Calculated properties

ScInGaAlO$_6$ in R3, 1/1 superlattice
functional: vdW-DF-cx
remark: doubtful
harmonic average of the effective mass of holes over crystal directions: 2.215 mₑ

ordered Sn$_{0.5}$Ge$_{0.5}$Se$_{0.25}$S$_{0.25}$Te$_{0.5}$ in Pm, 1/1 superlattice
functional: rev-vdW-DF2
harmonic average of the effective mass of holes over crystal directions: 0.363 mₑ

CaPbSn$_2$F$_4$I$_4$ in P4mm, 1/1 superlattice
functional: SCAN
harmonic average of the effective mass of holes over crystal directions: 1.817 mₑ

ordered ScTa$_{0.5}$Nb$_{0.5}$O$_4$ in P2, 1/1 superlattice
functional: r2SCAN
remark: doubtful
harmonic average of the effective mass of holes over crystal directions: 2.593 mₑ

ordered Na$_{0.5}$Li$_{0.5}$AlS$_2$ in P3m1, 1/1 superlattice
functional: PBEsol
remark: doubtful: the gap is so narrow that the bands may be inverted
harmonic average of the effective mass of holes over crystal directions: 0.949 mₑ

YScO$_3$ in P3m1, 1/1 superlattice
functional: PBE
harmonic average of the effective mass of holes over crystal directions: 0.906 mₑ

AlB$_2$P$_2$As in I-4m2
functional: PBEsol
harmonic average of the effective mass of holes over crystal directions: 0.280 mₑ

rock-salt NaCl in Fm-3m
functional: r2SCAN
harmonic average of the effective mass of holes over crystal directions: 1.313 mₑ